crystal	method	remark	activation barrier from the adsorbed reactant [eV]
Zn(C₂H₅)₂Cl* → Zn(C₂H₅)₂* + Cl* on Ru(0001)	r2SCAN+rVV10//rev-vdW-DF2	the same calculation in rev-vdW-DF2 missed its lab check; a reactant or product has no intact minimum; further bonds break past the saddle	0.13
Mo–N bond cleavage in adsorbed MoN on Mo(110), leaving Mo* and N*	RPBE//rev-vdW-DF2	-	0.49